r²SCAN+rVV10 predicts that a surface In atom (bonded to 3 P, and to O of the adsorbate; 0.5 Å below the adsorbate-free surface's top heavy atom) beside intact adsorbed MeOH on pristine InP (110) facet (surface coverage 0.68 nm⁻²) has a shortest bond length In-P of 2.53 Å, a longest bond length In-P of 2.54 Å and a bond length In-O (to the adsorbate) of 2.31 Å.